First-principles data

CsRb2P (P63mc) | r²SCAN+rVV10 | density: 3.39 g/cm³ | energy above competing phases: 3 meV/atom | cohesive energy: 1.81 eV/atom
ThPtGe (P63/mmc) | DFT-r2SCAN | density: 12.65 g/cm³ | energy above competing phases: 12 meV/atom | cohesive energy: 6.36 eV/atom | states at Fermi level: 0.40 per eV per atom
Mn2Ga2S5 (P-3m1) | r²SCAN+rVV10 | density: 3.83 g/cm³ | energy above competing phases: 14 meV/atom | cohesive energy: 4.10 eV/atom; vs experimental value: density 3.73 g/cm³ (trigonal)
palladium(IV) fluoride (PdF4) (I41/a) | DFT-r2SCAN | density: 4.91 g/cm³ | energy above competing phases: 94 meV/atom | cohesive energy: 2.79 eV/atom